formula, case, method, remark, result
"In(NMe2)3 adsorbed on hydroxylated wurtzite ZnO(10-10), with 3.0 terminal OH, 3.0 bridging OH and 3.0 H2O per nm²", "coverage 0.75 per nm², reacted: InC6H20N3O (with H2O from the surface, on O and Zn)", HSE06-D3//r2SCAN+rVV10, "not checked against measurements; counts from the monomer, though the vapour can be largely dimers; other products may be lower", "ΔE_ads, reactive, from the gas phase (exothermic < 0) -2.52 eV"
amorphous oxide with a metal composition of In:Ga:Zn = 3:1:1, "O atom (neighbours In at 2.08 Å (which has 5 O), In at 2.20 Å (5 O), In at 2.26 Å (6 O), Zn at 2.43 Å (5 O); 2.67 Å from the defect) at interstitial H (charge -1; as H on metal; nearest metals In at 1.8 Å, Zn at 1.9 Å, Ga at 2.7 Å, In at 2.9 Å and In at 3.3 Å)", LAK ΔSCF on r2SCAN geometries, "not checked against measurements; a learned potential made the glass; usually not the lowest form at this charge; without the cell's charged background, about 0.2 eV higher per unit of positive charge", XPS chemical shift ΔEb of the O 1s level relative to its mean in the defect-free film -0.72 eV
a-HfO2 with a surface OH coverage of 6.7 per nm², "reaction O-H* + HfCp2Me2 → O-Hf(C5H5)2Me* + CH4 (HfCp2Me2 = bis(cyclopentadienyl)dimethylhafnium) at a full inhibitor layer of (dimethylamino)trimethylsilane (bound by SiMe3(NMe2) + H* → SiC3H9* + C2H7N; 2.5 per nm²), surface cell area 1.19 nm²", optB88-vdW//r2SCAN+rVV10, not checked against measurements; one patch of a glass that a learned potential made, "transition-state energy relative to the separated reactants 1.12 eV; activation barrier relative to the adsorbed state 2.13 eV; ETS(inhibited) − ETS(uninhibited), each at its best site 1.58 eV; reaction energy from the separated reactants to the adsorbed products -1.21 eV; reaction energy from the separated reactants to the separated products -1.01 eV"
P21/c monoclinic Hf0.5Zr0.5O2 with 12.5% Al and 6.25% Ti cation-site substitution and 3.12% compensating O-site vacancies, "zero stress, one Hf13Zr13Al4Ti2O62 special quasirandom structure (SQS)", HSE06 on r2SCAN+rVV10 geometries, not checked against measurements, theoretical bandgap energy (counting any defect levels) 4.63 eV
C replacing one S atom in an isolated Janus WSSe monolayer of 2H type, -, r2SCAN+rVV10, such values missed their lab check, charge-state transition level (2−/1−) referenced to the VBM 2.38 eV; charge-state transition level (2−/1−) under the CBM -0.53 eV; (-1/-2) transition level referenced to vacuum -3.28 eV
P on the Cu site at the metastable symmetric Σ5 [001] tilt boundary with (310) boundary plane in θ-CuAl2, 0.91 nm² per solute atom, r²SCAN, not checked against measurements, "Rice-Wang strengthening energy per solute atom (positive = strengthening, negative = embrittling), solute left at its as-cleaved site -0.39 eV; Δ(2γ_int), solute left at its as-cleaved site -0.07 J m-2; as-cleaved fracture-surface segregation energy relative to substitutional solute in bulk CuAl2 (negative = attractive) -1.27 eV"
CH3OH* + F* → CH3O* + HF* on Mo(110) (10.7 F/nm² precoverage), supercell area of 1.12 nm², harmonic transition-state theory on r2SCAN+rVV10//rev-vdW-DF2, the same calculation in rev-vdW-DF2 missed its lab check on clean surfaces' barriers; an adsorbed state may be short-lived; the layer has a lower arrangement that the search missed, "log10 of the reverse rate constant in s⁻¹ at 300 °C, per site at unit coverages 9.6"
dissociation step *Al(C2H5)2 → *Al(C2H5) + *C2H5 on the (110) facet of CoAl terminated by both Al and Co, -, harmonic transition-state theory on rev-vdW-DF2, this method missed its lab check on barriers, "lg(k_fwd/s⁻¹) at 200 °C 12.4; lg(k_fwd/s⁻¹) at 300 °C 12.4; lg(k_fwd/s⁻¹) at 400 °C 12.4; log10 of the reverse rate constant in s⁻¹ at 300 °C, per site at unit coverages 8.1"